electron-induced loss of a singly charged iodine cation from gas-phase GeBr2I leaving neutral GeBr2 and 2 free electrons | ωB97M-V//ωB97X-D3(BJ) (remark: not checked against measurements) | thermochemical threshold energy at 0 K: 11.09 eV
the gas-phase dissociative ionization e⁻ + GaMe2(AsH3) → GaMe2 + AsH3⁺ + 2 e⁻ | r2SCAN-D4//ωB97X-D3(BJ) (remark: not checked against measurements) | thermochemical threshold energy at 0 K: 10.00 eV
the gas-phase dissociative ionization e⁻ + SiHClBr → SiClBr + H⁺ + 2 e⁻ | ωB97M-V//ωB97X-D3(BJ) (remark: not checked against measurements) | thermochemical threshold energy at 0 K: 15.32 eV
gas-phase reaction e + Ru(CO)(PH3) → CO⁺ + Ru(PH3) + 2e | r2SCAN-D4//ωB97X-D3(BJ) (remark: not checked against measurements; a ground state's spin is unsure; a species has a lower, rearranged form) | thermochemical threshold energy at 0 K: 16.50 eV
gas-phase ion-pair formation e⁻ + InHMe2 → InMe2⁺ + H⁻ + e⁻ | PBE0-D3(BJ)//ωB97X-D3(BJ) (remark: not checked against measurements) | thermochemical threshold energy at 0 K: 8.11 eV
gas-phase reaction e + ZrCl3(NH2) → NH2⁺ + ZrCl3 + 2e | B2GP-PLYP-D3(BJ)//ωB97X-D3(BJ) (remark: not checked against measurements) | thermochemical threshold energy at 0 K: 15.36 eV
dipolar dissociation (DD) channel e⁻ + SiH3Cl → H⁻ + [SiH2Cl]⁺ + e⁻ (gas phase) | ωB97M-V//ωB97X-D3(BJ) (remark: not checked against measurements) | thermochemical threshold energy at 0 K: 10.90 eV
dipolar dissociation (DD) channel e⁻ + YBr2 → Br⁻ + [YBr]⁺ + e⁻ (gas phase) | r2SCAN-D4//ωB97X-D3(BJ) (remark: not checked against measurements) | thermochemical threshold energy at 0 K: 7.59 eV
reaction ZnCl(OSiH3)(g) + e⁻ → Zn(OSiH3)⁺(g) + Cl(g) + 2e⁻ | B2GP-PLYP-D3(BJ)//ωB97X-D3(BJ) (remark: not checked against measurements) | thermochemical threshold energy at 0 K: 13.10 eV
F⁻ production by DEA to gas-phase CHF2I with CHFI as the neutral fragment | B2GP-PLYP-D3(BJ)//ωB97X-D3(BJ) (remark: not checked against measurements) | thermochemical threshold energy at 0 K: 1.51 eV
the gas-phase dissociative ionization e⁻ + SiClBrI → SiBrI + Cl⁺ + 2 e⁻ | PBE0-D3(BJ)//ωB97X-D3(BJ) (remark: not checked against measurements) | thermochemical threshold energy at 0 K: 16.03 eV
the gas-phase dissociative electron attachment e⁻ + ClCN → CN⁻ + Cl, parent molecule: cyanogen chloride | PBE0-D3(BJ)//ωB97X-D3(BJ) (remark: not checked against measurements) | thermochemical threshold energy at 0 K: 0.70 eV
gas-phase dissociative ionization e⁻ + tBuNH2 → tBu⁺ + NH2 + 2 e⁻, parent molecule: tert-butylamine | PBE0-D3(BJ)//ωB97X-D3(BJ) | thermochemical threshold energy at 0 K: 10.14 eV
the gas-phase ion-pair formation e⁻ + ZrCp2 → ZrCp⁺ + Cp⁻ + e⁻ | r2SCAN-D4//ωB97X-D3(BJ) (remark: not checked against measurements) | thermochemical threshold energy at 0 K: 8.42 eV
reaction PFCl(g) + e⁻ → PCl⁺(g) + F(g) + 2e⁻ | ωB97M-V//ωB97X-D3(BJ) (remark: not checked against measurements) | thermochemical threshold energy at 0 K: 13.96 eV
gas-phase ion-pair formation e⁻ + InMe2Br → InMe2⁺ + Br⁻ + e⁻ | ωB97M-V//ωB97X-D3(BJ) (remark: not checked against measurements) | thermochemical threshold energy at 0 K: 6.35 eV
F⁻ production by DEA to gas-phase SnH2F2 with SnH2F as the neutral fragment | PBE0-D3(BJ)//ωB97X-D3(BJ) (remark: not checked against measurements) | thermochemical threshold energy at 0 K: 1.67 eV
gas-phase dissociative electron attachment e⁻ + IrMeF3 → IrF3⁻ + CH3 | ωB97M-V//ωB97X-D3(BJ) (remark: not checked against measurements; a ground state's spin is unsure) | thermochemical threshold energy at 0 K: -0.85 eV
gas-phase ion-pair formation e⁻ + Mo(CO)3(CNMe) → Mo(CO)2(CNMe)⁻ + CO⁺ + e⁻, CNMe: methyl isocyanide | r2SCAN-D4//ωB97X-D3(BJ) (remark: not checked against measurements) | thermochemical threshold energy at 0 K: 14.75 eV
the gas-phase dissociative ionization e⁻ + MoCpMe → MoCp⁺ + CH3 + 2 e⁻ | PBE0-D3(BJ)//ωB97X-D3(BJ) (remark: not checked against measurements) | thermochemical threshold energy at 0 K: 8.77 eV
gas-phase ion-pair formation e⁻ + CF3CH=CHCF3 → CF3CHCH⁻ + CF3⁺ + e⁻, parent molecule: (E)-1,1,1,4,4,4-hexafluoro-2-butene | r2SCAN-D4//ωB97X-D3(BJ) (remark: not checked against measurements) | thermochemical threshold energy at 0 K: 12.00 eV
electron-induced loss of a singly charged bromine cation from gas-phase CrO2Br leaving neutral CrO2 and 2 free electrons | ωB97M-V//ωB97X-D3(BJ) (remark: not checked against measurements) | thermochemical threshold energy at 0 K: 14.47 eV
gas-phase ion-pair formation e⁻ + SiCl3(NEt2) → SiCl3⁻ + NEt2⁺ (rearranged) + e⁻ | B2GP-PLYP-D3(BJ)//ωB97X-D3(BJ) (remark: not checked against measurements) | thermochemical threshold energy at 0 K: 6.39 eV
electron-induced loss of a singly charged fluorine cation from gas-phase SiF2Cl2 leaving neutral SiFCl2 and 2 free electrons | r2SCAN-D4//ωB97X-D3(BJ) (remark: not checked against measurements) | thermochemical threshold energy at 0 K: 24.11 eV
gas-phase dissociative ionization e⁻ + ScCl2(OMe) → ScCl(OMe)⁺ + Cl + 2 e⁻ | r2SCAN-D4//ωB97X-D3(BJ) (remark: not checked against measurements) | thermochemical threshold energy at 0 K: 11.52 eV
gas-phase negative ion formation via e⁻ + BH2 → BH⁻ + H | PBE0-D3(BJ)//ωB97X-D3(BJ) (remark: not checked against measurements) | thermochemical threshold energy at 0 K: 3.34 eV
gas-phase dissociative ionization e⁻ + Hf(OMe)4(NHMe2) → Hf(OMe)4 + HNMe2⁺ + 2 e⁻ | ωB97M-V//ωB97X-D3(BJ) (remark: not checked against measurements) | thermochemical threshold energy at 0 K: 8.98 eV
electron-induced loss of a singly charged chlorine cation from gas-phase SbClBr leaving neutral SbBr and 2 free electrons | r2SCAN-D4//ωB97X-D3(BJ) (remark: not checked against measurements) | thermochemical threshold energy at 0 K: 16.27 eV
electron-impact ionization of InH3(NH3)(g) with fragmentation (ion: InH3⁺ as weakly associated fragments, neutral: NH3, outgoing electrons: 2) | B2GP-PLYP-D3(BJ)//ωB97X-D3(BJ) (remark: not checked against measurements) | thermochemical threshold energy at 0 K: 10.20 eV
gas-phase dissociative ionization e⁻ + OEt → C2H5⁺ + O + 2 e⁻, parent molecule: ethoxyl radical | r2SCAN-D4//ωB97X-D3(BJ) (remark: not checked against measurements; a structure keeps a stray imaginary mode) | thermochemical threshold energy at 0 K: 12.27 eV
gas-phase dissociative ionization e⁻ + GaMe(AsH3) → Ga(AsH3)⁺ + CH3 + 2 e⁻ | ωB97M-V//ωB97X-D3(BJ) (remark: not checked against measurements) | thermochemical threshold energy at 0 K: 8.00 eV
gas-phase dissociative electron attachment e⁻ + GaHMe2 → GaHMe + CH3⁻ | CCSD(T)//ωB97X-D3(BJ) (remark: not checked against measurements) | thermochemical threshold energy at 0 K: 3.20 eV